Formula & System & Method & Remark & Ground-state Bader charge of Ge [e] & Ge Bader charge (core-hole state, incl. hole charge) [e] \\
\hline
(OH + H)/Ge(100)-(2×1) (one pair per dimer, all OH on one side of the row) & surface Ge atom (bonded to 3 Ge, and to Cl of the adsorbate; 1.7 Å below the adsorbate-free surface's top heavy atom) beside reacted HfCl4 (split into Cl3HHfO (with OH from the slab, on O) and Cl (on Ge)), coverage 0.78 × 10¹⁴ cm⁻² & r2SCAN on r2SCAN+rVV10 geometries & other products may be lower & 0.43 & 0.18 \\